DFT results

- TlCdF3 (space group Pm-3m): HSE06+BSE electron–hole binding energy of the lowest direct excitonic state 0.870 eV, optical gap (lowest bright exciton) 4.963 eV, lowest photon energy hν with α ≥ 10 μm⁻¹ 4.739 eV, 589 nm reflectivity 9.244 %, real refractive index (589 nm) 1.874
- orthorhombic CS2 (space group Pnma, orthorhombic): HSE06+BSE electron–hole binding energy of the lowest direct excitonic state 3.051 eV, optical gap (lowest bright exciton) 3.427 eV
- hexagonal Kr (space group P6_3/mmc, hexagonal): HSE06+BSE electron–hole binding energy of the lowest direct excitonic state 2.048 eV, optical gap (lowest bright exciton) 6.595 eV, refractive index at λ = 589 nm from the Bethe–Salpeter equation 1.445; vs observed: Kr (solid, Fm-3m): exciton binding energy 1.5 eV (Frenkel exciton ground state), refractive index 1.346 (at 546.1 nm, solid at the triple point)
- Al2PbZrO6 (space group R3): G0W0+BSE electron–hole binding energy of the lowest direct excitonic state 0.672 eV, optical gap (lowest bright exciton) 4.810 eV, lowest photon energy hν with α ≥ 10 μm⁻¹ 4.724 eV, 589 nm reflectivity 14.19 %, real refractive index (589 nm) 2.209
- rock-salt SrO (space group Fm-3m, cubic): G0W0+BSE electron–hole binding energy of the lowest direct excitonic state 0.432 eV, optical gap (lowest bright exciton) 5.318 eV, refractive index at λ = 589 nm from the Bethe–Salpeter equation 1.970; vs observed: refractive index 1.87 (average index)
- r-BN (space group R3m, rhombohedral), at 3 gigapascals: HSE06+BSE electron–hole binding energy of the lowest direct excitonic state 0.766 eV, optical gap (lowest bright exciton) 5.290 eV, refractive index at λ = 589 nm from the Bethe–Salpeter equation 2.240; vs observed: BN (hexagonal, P63/mmc) at ambient pressure: exciton binding energy 130 meV; BN (phase not stated) at ambient pressure: refractive index 2.0727 (at 1.22364e+06 nm, at 245 GHz)
- ZrSiO4 (space group I41/amd): HSE06+BSE electron–hole binding energy of the lowest direct excitonic state 0.915 eV, optical gap (lowest bright exciton) 5.873 eV, refractive index at λ = 589 nm from the Bethe–Salpeter equation 2.034; vs observed: refractive index 1.923 (zircon, white light)
- GeF4 (space group C2/c), +1% biaxial strain in the (010) plane: HSE06+BSE electron–hole binding energy of the lowest direct excitonic state 3.819 eV, optical gap (lowest bright exciton) 5.264 eV, refractive index at λ = 589 nm from the Bethe–Salpeter equation 1.436
- cubic Ag3TlTiS4 (space group P-43m, cubic): HSE06+BSE electron–hole binding energy of the lowest direct excitonic state 0.591 eV, optical gap (lowest bright exciton) 2.536 eV
- tetragonal XeF4 (space group I4/m, tetragonal): HSE06+BSE electron–hole binding energy of the lowest direct excitonic state 3.474 eV, optical gap (lowest bright exciton) 3.583 eV
- tetragonal Y2O2Te (space group I4/mmm, tetragonal): HSE06+BSE electron–hole binding energy of the lowest direct excitonic state 0.378 eV, optical gap (lowest bright exciton) 2.665 eV, refractive index at λ = 589 nm from the Bethe–Salpeter equation 2.957
- trigonal AlSiO3 (space group P-31m, trigonal), biaxially strained by +0.5% in the (0001) plane: G0W0+BSE electron–hole binding energy of the lowest direct excitonic state 1.077 eV, optical gap (lowest bright exciton) 7.146 eV, refractive index at λ = 589 nm from the Bethe–Salpeter equation 1.733
- monoclinic Sr2Zr3O8 (space group C2/m, monoclinic), at 4 gigapascals: HSE06+BSE electron–hole binding energy of the lowest direct excitonic state 0.899 eV, optical gap (lowest bright exciton) 4.929 eV, refractive index at λ = 589 nm from the Bethe–Salpeter equation 2.041
- orthorhombic AlOBr (space group Pmmn, orthorhombic): HSE06+BSE electron–hole binding energy of the lowest direct excitonic state 0.929 eV, refractive index at λ = 589 nm from the Bethe–Salpeter equation 2.011
- monoclinic ScBr2I (space group C2/m, monoclinic): HSE06+BSE electron–hole binding energy of the lowest direct excitonic state 1.158 eV, optical gap (lowest bright exciton) 2.800 eV, refractive index at λ = 589 nm from the Bethe–Salpeter equation 2.357
- monoclinic BaSrLaTaO6 (space group Cm, monoclinic), uniaxially strained by +3% along [001]: HSE06+BSE (remark: doubtful) electron–hole binding energy of the lowest direct excitonic state 0.684 eV, refractive index at λ = 589 nm from the Bethe–Salpeter equation 2.168